Relaxed structures from a DFT study of Ir(CH2CHCHCH2)Cp adsorbed on Ir(111) precovered with 1.9 (Cp) per nm²

They can include metastable forms and reference structures, such as a clean host or a free molecule. Learned potentials proposed many of the starting structures, and made any amorphous part.

A slab (C24H26Ir151), relaxed in rev-vdW-DF2 with the first 100 atoms held:
201
Lattice="13.643 0 0 -6.8215 11.8152 0 0 0 32.5" pbc="T T F"
Ir 1.364 0.788 6
Ir 4.093 0.788 6
Ir 6.821 0.788 6
Ir 9.55 0.788 6
Ir 12.279 0.788 6
Ir 0 3.151 6
Ir 2.729 3.151 6
Ir 5.457 3.151 6
Ir 8.186 3.151 6
Ir 10.914 3.151 6
Ir -1.364 5.514 6
Ir 1.364 5.514 6
Ir 4.093 5.514 6
Ir 6.822 5.514 6
Ir 9.55 5.514 6
Ir -2.729 7.877 6
Ir 0 7.877 6
Ir 2.729 7.877 6
Ir 5.457 7.877 6
Ir 8.186 7.877 6
Ir -4.093 10.24 6
Ir -1.364 10.24 6
Ir 1.364 10.24 6
Ir 4.093 10.24 6
Ir 6.822 10.24 6
Ir 0 0 8.228
Ir 2.729 0 8.228
Ir 5.457 0 8.228
Ir 8.186 0 8.228
Ir 10.914 0 8.228
Ir -1.364 2.363 8.228
Ir 1.364 2.363 8.228
Ir 4.093 2.363 8.228
Ir 6.822 2.363 8.228
Ir 9.55 2.363 8.228
Ir -2.729 4.726 8.228
Ir 0 4.726 8.228
Ir 2.729 4.726 8.228
Ir 5.457 4.726 8.228
Ir 8.186 4.726 8.228
Ir -4.093 7.089 8.228
Ir -1.364 7.089 8.228
Ir 1.364 7.089 8.228
Ir 4.093 7.089 8.228
Ir 6.821 7.089 8.228
Ir -5.457 9.452 8.228
Ir -2.729 9.452 8.228
Ir 0 9.452 8.228
Ir 2.729 9.452 8.228
Ir 5.457 9.452 8.228
Ir 0 1.575 10.456
Ir 2.729 1.575 10.456
Ir 5.457 1.575 10.456
Ir 8.186 1.575 10.456
Ir 10.914 1.575 10.456
Ir -1.364 3.938 10.456
Ir 1.364 3.938 10.456
Ir 4.093 3.938 10.456
Ir 6.822 3.938 10.456
Ir 9.55 3.938 10.456
Ir -2.729 6.301 10.456
Ir 0 6.301 10.456
Ir 2.729 6.301 10.456
Ir 5.457 6.301 10.456
Ir 8.186 6.301 10.456
Ir -4.093 8.665 10.456
Ir -1.364 8.665 10.456
Ir 1.364 8.665 10.456
Ir 4.093 8.665 10.456
Ir 6.821 8.665 10.456
Ir -5.457 11.027 10.456
Ir -2.729 11.027 10.456
Ir 0 11.027 10.456
Ir 2.729 11.027 10.456
Ir 5.457 11.027 10.456
Ir 1.364 0.788 12.684
Ir 4.093 0.788 12.684
Ir 6.821 0.788 12.684
Ir 9.55 0.788 12.684
Ir 12.279 0.788 12.684
Ir 0 3.151 12.684
Ir 2.729 3.151 12.684
Ir 5.457 3.151 12.684
Ir 8.186 3.151 12.684
Ir 10.914 3.151 12.684
Ir -1.364 5.514 12.684
Ir 1.364 5.514 12.684
Ir 4.093 5.514 12.684
Ir 6.822 5.514 12.684
Ir 9.55 5.514 12.684
Ir -2.729 7.877 12.684
Ir 0 7.877 12.684
Ir 2.729 7.877 12.684
Ir 5.457 7.877 12.684
Ir 8.186 7.877 12.684
Ir -4.093 10.24 12.684
Ir -1.364 10.24 12.684
Ir 1.364 10.24 12.684
Ir 4.093 10.24 12.684
Ir 6.822 10.24 12.684
Ir 5.456 0.012 14.911
Ir 8.184 0.011 14.901
Ir 4.107 2.35 14.917
Ir -1.364 2.364 14.893
Ir 1.368 2.363 14.89
Ir 6.821 2.36 14.913
Ir 9.534 2.35 14.912
Ir -2.731 4.728 14.891
Ir -0.001 4.746 14.91
Ir 2.73 4.735 14.902
Ir 5.462 4.723 14.901
Ir 8.18 4.722 14.905
Ir -4.088 7.108 14.918
Ir -1.353 7.084 14.9
Ir 1.362 7.093 14.913
Ir 4.089 7.087 14.903
Ir 6.825 7.094 14.903
Ir -2.74 9.446 14.911
Ir 0.012 9.447 14.911
Ir 2.712 9.447 14.918
Ir 5.463 9.448 14.905
Ir -5.453 9.451 14.913
Ir -6.802 11.805 14.91
Ir -4.099 11.807 14.899
Ir 4.092 11.812 14.893
Ir 1.359 3.908 17.05
Ir -1.376 8.671 17.041
Ir -2.718 11.034 17.046
Ir -0.002 11.014 17.042
Ir -0.006 1.59 17.073
Ir 2.709 1.59 17.069
Ir 10.929 1.572 17.078
Ir -1.377 3.924 17.082
Ir 4.069 3.95 17.055
Ir 6.822 3.968 17.147
Ir 9.585 3.951 17.056
Ir -2.73 6.277 17.067
Ir 2.756 6.284 17.148
Ir 5.456 6.3 17.072
Ir 8.191 6.275 17.061
Ir 6.794 8.648 17.147
Ir 4.115 8.68 17.057
Ir 2.753 11.042 17.071
Ir 5.432 11.049 17.054
Ir 5.428 1.574 17.28
Ir 8.216 1.575 17.273
Ir -0.019 6.276 17.269
Ir -4.077 8.64 17.277
Ir 1.375 8.693 17.276
Ir -5.471 11.055 17.268
C 6.829 3.381 19.195
C 2.238 6.579 19.191
C 7.308 8.94 19.194
C 6.085 1.102 19.32
C 7.575 1.103 19.317
C 5.644 2.471 19.276
C 8.014 2.472 19.274
C 0.858 6.006 19.269
C -0.106 7.073 19.311
C 2.045 8.061 19.273
C 0.639 8.364 19.315
C 8.691 8.374 19.276
C -3.994 9.446 19.318
C 7.496 10.421 19.272
C -4.745 10.733 19.317
H 4.693 2.814 19.684
H 8.972 2.813 19.671
H 0.676 5.013 19.686
H -1.101 6.983 19.748
H 8.878 7.378 19.68
H 2.819 8.716 19.677
H 6.722 11.079 19.671
H 5.512 0.287 19.767
H 8.153 0.289 19.755
H 2.372 2.963 19.8
H 6.828 4.272 19.834
H 3.01 6.13 19.831
H 6.538 8.491 19.834
H 0.218 9.266 19.762
H -3 9.365 19.761
H -4.339 11.642 19.763
H -0.229 2.259 19.856
C 0.508 2.033 20.628
C 1.887 2.408 20.603
C 0.269 1.318 21.848
C 2.499 1.927 21.809
H -0.881 5.459 21.862
H 1.59 6.073 21.971
H 3.545 2.049 22.085
H 12.956 0.903 22.161
Ir 0.93 3.331 22.449
C 1.506 1.214 22.576
C -0.25 5.087 22.672
C 1.142 5.43 22.732
H 1.666 0.684 23.509
H -1.67 3.654 23.46
C -0.683 4.094 23.625
C 1.91 4.73 23.734
H 2.998 4.805 23.656
H -0.429 4.204 24.684
H 1.552 4.686 24.767
